Simulation summary

Mg2 Ni1 Si1 in P6$_3$/mmc, (11$\bar{2}$0) facet, 6.1 Å thick film
functional: r²SCAN
mean distance to the nearest neighbour: 2.521 Å
distance between the film's outermost nuclei: 4.737 Å
shortest distance between two atoms: 2.259 Å